DFT-PBEsol gives Mn6CN2 (space group P-31m) (10 GPa) a length of lattice vector a of 4.659 Å, a c-axis length of 4.296 Å, a crystallographic density Dx of 7.600 g/cm^3 and a mean nearest-neighbour distance of 1.890 Å.